rock-salt ZnO (space group Fm-3m), P substituting for O, 1 in 27 / r²SCAN / total magnetic moment per cell 1 μ_B / max. atomic spin moment ms 0.256 μ_B
ordered ZnSi0.75Ge0.25As2 (space group C2) / HSE06 (remark: doubtful: it includes the strain energy of another functional's geometry) / ΔH_mix relative to ZnGeAs2 (Ama2) and ZnSiAs2 (Ama2) -4.557 meV atom⁻¹
Ta4Mo3 (space group C2/m), (100) slab, 10.1 Å thick film / WC / WF 3.79 eV
InGaAl4As6 (space group Cm), neutral As vacancy (site 6 of 6), 36-atom cell / r²SCAN / calculated largest Eg near the Fermi energy 0.764 eV / calculated energy separation between the highest filled and lowest empty states 0.000 eV
tetragonal germanium phosphide, (110) slab, 7.5 Å thick film / HISS / mean density of states in a window of roughly ±0.2 eV centred on EF 0.298 states/eV per atom
Ba3Bi4O12 (space group Im-3) / PBEsol / unit-cell edge length a 8.541 Å
Y4TaN5 (space group I4) / PET-OMat-S (machine-learned potential) / compression modulus 150 GPa
Ni2Zn2Ge (space group P-3m1) / r²SCAN / atomic volume 13.4 Å^3/atom
FePtCu2 (space group I-4m2), (100) slab, 5.5 Å thick film / r²SCAN / surface energy σ 1.98 J m⁻²
USeO5 (space group P21/m), two-dimensional crystal, 1L / rVV10 / heat of formation -2.12 eV atom⁻¹
SrAl2Te4 (space group I422), (100) surface, 16.4 Å film / r²SCAN / surface energy σ 0.19 J m⁻²
Zr5TiZn6 (space group Cmmm), neutral Zn vacancy (V_{Zn}) (next to 1 Ti, 6 Zn and 7 Zr), 36-atom simulation cell, with respect to the elemental phases / PET-OMat-S (machine-learned potential) / formation energy E_f 1.60 eV